First-principles data

tetragonal Pd$_3$CuGa$_2$(101) surface (space group No. 123), 11.7 Å film by DFT (r2SCAN) => surface energy 1.50 J m⁻²
tetragonal Ta$_3$TiVC$_5$ (space group No. 107) by PET-OMAD-S (machine-learned potential) => elastic constant C$_{44}$ 126.8 GPa, Hill-averaged Poisson ratio 0.254, v$_L$ (polycrystal) 6.777 km s⁻¹, transverse sound velocity v$_t$ of the polycrystalline aggregate 3.894 km s⁻¹, Debye temperature from elastic constants 590.2 K
trigonal Mg$_3$RhCu$_2$ (space group No. 164) by DFT (PBEsol) (remark: without LO-TO splitting) => highest optical phonon frequency at Γ 297 cm-1
monoclinic Y$_2$IrSi$_2$ (space group No. 12), $\mathrm{Ge_{Si}}$ defect (next to 1 Ir, 1 Si and 7 Y), 1 in 12 by r2SCAN-L (remark: doubtful: it includes the strain energy of another functional's geometry) => energy of substitution -0.11 eV
orthorhombic YZn$_2$Ge$_2$(001) surface (space group No. 63), 7.9 Å film by hybrid DFT (HSE06) => density of states N(E) averaged over approximately E$_F$ ± 0.2 eV 0.301 states/eV per atom
trigonal La$_3$As$_2$S (space group No. 164) by DFT (PBEsol) => wavenumber of the lowest-lying optical phonon at the Brillouin zone centre (negative if imaginary) 81.36 cm-1
trigonal AgCuAl$_3$(11$\bar{2}$0) surface (space group No. 164), 8.4 Å film by hybrid DFT (HSE06) => density of states N(E) averaged over approximately E$_F$ ± 0.2 eV 0.286 states/eV per atom
cubic palladium triphosphide (space group No. 204), $\mathrm{B_{P}}$ defect, 1 in 24 by r2SCAN-L => density of states N(E) averaged over approximately E$_F$ ± 0.4 eV 0.388 states/eV per atom
rhombohedral YZnPS (space group No. 166), two-dimensional structure, 2 layers by r2SCAN+D3(BJ) => ionization energy 6.49 eV
Tl2ReCl2Br4 (space group C2/m) by r2SCAN+rVV10 (remark: not the ground state) => magnetic moment 0.33 μB per atom
rhombohedral Mg$_6$Ga$_5$N (space group No. 167), $\mathrm{Al_{Ga}}$ defect (10-fold site), 1 in 10 by hybrid DFT (HSE06) => energy of substitution 0.36 eV
tetragonal Sr$_5$CaZn$_4$(101) surface (space group No. 123), 11.3 Å film by r2SCAN+D3(BJ)-ATM => density of states N(E) averaged over approximately E$_F$ ± 0.2 eV 0.870 states/eV per atom